Task: estimate the r2SCAN+U result for scheelite-type barium molybdate(VI) in No. 88.
Answer: density 4.91 g cm⁻³ and signed distance to the hull of all other phases (positive above) -113 meV atom⁻¹
Experimentally, BaMoO4 (I41/a) has a density of 4.975 g/cm³ (scheelite).

Q: What does r²SCAN give for O12 Sc1 Ti7 in No. 29?
A: The density is 4.42 g cm⁻³, the signed distance to the hull of all other phases (positive above) is 50 meV atom⁻¹, the energy of cohesion is 6.75 eV atom⁻¹ and the DOS at EF is 0.33 per eV per atom.

Q: What does r²SCAN give for Ag1 Ge2 O12 Sc2 Sr2 V1 in No. 73?
A: The density is 4.83 g cm⁻³, the signed distance to the hull of all other phases (positive above) is 17 meV atom⁻¹ and the energy of cohesion is 5.77 eV atom⁻¹.

Task: estimate the r²SCAN result for Mg₃N₂ (trimagnesium dinitride) in No. 164.
Answer: density 2.93 g cm⁻³, signed distance to the hull of all other phases (positive above) 133 meV atom⁻¹ and energy of cohesion 3.73 eV atom⁻¹
Experimentally, Mg3N2 (Ia-3) has a cohesive energy of 439.58 kcal/mol (0 K). Experimentally, Mg3N2 (body-centred cubic, Ia-3) has a density of 2.71 g/cm³.

Q: What does r²SCAN give for Pt1 Sb1 Sr1 in No. 187?
A: The density is 8.29 g cm⁻³, the signed distance to the hull of all other phases (positive above) is 6 meV atom⁻¹, the energy of cohesion is 4.42 eV atom⁻¹ and the DOS at EF is 0.46 per eV per atom.

Q: What does rev-vdW-DF2 give for Te3 Ti2 in No. 194?
A: The density is 6.40 g cm⁻³, the signed distance to the hull of all other phases (positive above) is 64 meV atom⁻¹ and the DOS at EF is 0.53 per eV per atom.

Task: estimate the r2SCAN+D4 result for PtS₂ (platinum(IV) sulfide) in No. 166.
Answer: density 7.18 g cm⁻³ and signed distance to the hull of all other phases (positive above) 7 meV atom⁻¹
Experiment gives PtS2 (P-3m1) a density of 7.66 g/cm³ (298 K).

Task: estimate the r2SCAN+rVV10 result for KTl3Te2SeS in P21.
Answer: density 6.96 g cm⁻³ and signed distance to the hull of all other phases (positive above) 40 meV atom⁻¹

Task: estimate the r²SCAN result for Cu3 O2 Rb1 in No. 164.
Answer: density 4.38 g cm⁻³, signed distance to the hull of all other phases (positive above) 11 meV atom⁻¹ and energy of cohesion 3.80 eV atom⁻¹

Task: estimate the r²SCAN result for Ca2 Hf1 N4 Zr1 in No. 119.
Answer: density 6.47 g cm⁻³, signed distance to the hull of all other phases (positive above) 103 meV atom⁻¹ and energy of cohesion 6.11 eV atom⁻¹

Task: estimate the r2SCAN+rVV10 result for H4 I5 In4 P1 in No. 3.
Answer: density 4.76 g cm⁻³ and energy of cohesion 2.51 eV atom⁻¹

Q: What does r2SCAN+U give for Ca10V6O25 in P-6?
A: The density is 3.12 g cm⁻³ and the signed distance to the hull of all other phases (positive above) is -11 meV atom⁻¹.

Task: estimate the r²SCAN result for Al1 Cu2 Ga1 O4 in No. 164.
Answer: density 5.75 g cm⁻³ and energy of cohesion 5.09 eV atom⁻¹

Q: What does r²SCAN give for B1 Pd5 in No. 14?
A: The density is 10.86 g cm⁻³, the signed distance to the hull of all other phases (positive above) is -3 meV atom⁻¹, the energy of cohesion is 4.68 eV atom⁻¹ and the DOS at EF is 0.31 per eV per atom.

Task: estimate the r²SCAN result for Al1 Mo2 N3 Ti3 in No. 123.
Answer: density 6.43 g cm⁻³, signed distance to the hull of all other phases (positive above) 192 meV atom⁻¹, energy of cohesion 6.00 eV atom⁻¹ and DOS at EF 0.44 per eV per atom

Q: What does HSE06 give for Cs2 I4 Nd2 O6 Se1 Te1 in No. 1?
A: The density is 4.81 g cm⁻³ and the signed distance to the hull of all other phases (positive above) is 68 meV atom⁻¹.

Q: What does r²SCAN give for Fe1 Mn1 Si2 in No. 4?
A: The density is 6.10 g cm⁻³, the signed distance to the hull of all other phases (positive above) is 35 meV atom⁻¹, the energy of cohesion is 4.60 eV atom⁻¹ and the DOS at EF is 0.48 per eV per atom.

Task: estimate the r²SCAN result for N1 O3 Ta1 Ti1 in No. 4.
Answer: density 7.89 g cm⁻³, signed distance to the hull of all other phases (positive above) 58 meV atom⁻¹ and energy of cohesion 7.02 eV atom⁻¹

Task: estimate the r²SCAN result for Mg2 Os4 Si5 in No. 72.
Answer: density 10.08 g cm⁻³, signed distance to the hull of all other phases (positive above) 206 meV atom⁻¹, energy of cohesion 5.59 eV atom⁻¹ and DOS at EF 0.15 per eV per atom

Task: estimate the r²SCAN result for Ba3 Ga2 Ge4 in No. 141.
Answer: density 5.52 g cm⁻³, signed distance to the hull of all other phases (positive above) 75 meV atom⁻¹, energy of cohesion 3.60 eV atom⁻¹ and DOS at EF 0.56 per eV per atom

Task: estimate the r2SCAN+rVV10 result for Rb2KAg3P2 in R-3m.
Answer: density 4.50 g cm⁻³, signed distance to the hull of all other phases (positive above) 29 meV atom⁻¹ and energy of cohesion 2.76 eV atom⁻¹

Task: estimate the r²SCAN result for A15 Ta₃Sb.
Answer: density 15.08 g cm⁻³, signed distance to the hull of all other phases (positive above) -7 meV atom⁻¹, energy of cohesion 6.77 eV atom⁻¹ and DOS at EF 0.30 per eV per atom

Task: estimate the r²SCAN result for Au3 Ba2 Ga5 in No. 72.
Answer: density 8.91 g cm⁻³, signed distance to the hull of all other phases (positive above) 7 meV atom⁻¹, energy of cohesion 3.46 eV atom⁻¹ and DOS at EF 0.45 per eV per atom

Q: What does r²SCAN give for As4 Cu1 Ga1 Ge1 Si1 in No. 82?
A: The density is 5.14 g cm⁻³, the signed distance to the hull of all other phases (positive above) is -2 meV atom⁻¹ and the energy of cohesion is 3.53 eV atom⁻¹.